Simulation summary

Crystal; Space group; Case; Theory; Average binding energy of inserted H [eV]
B2 LuAu; Pm-3m; element: H; r2SCAN meta-GGA; -0.02
CsCl-type LuPd; Pm-3m, no. 221; element: H; r2SCAN meta-GGA; 0.21
Y2InGa2; P4/mbm, no. 127; element: H; r2SCAN meta-GGA; 0.16